{"formula": "Co2Ir2NiAg", "sg": "Amm2", "case": "spins 120° spiral", "xc": "PBEsol", "highest spin magnetic moment among all atomic sites [Bohr magnetons]": 1.349, "electronic density of states near the Fermi level (within about 0.4 eV) [states/eV per atom]": 1.565}